DFT results

HSE06 run on CdCo2P2 (cadmium cobalt phosphide) (I4/mmm, No. 139), +1.5% biaxial strain in the (100) plane, other dimensions held (remark: without LO-TO splitting) finished: maximum zone-center phonon frequency (no LO-TO splitting) = 484 cm^-1
r2SCAN+D4 run on SbAs3N4O4 (P1) (remark: doubtful: it includes the strain energy of another functional's geometry) finished: heat of formation = -0.2 eV/atom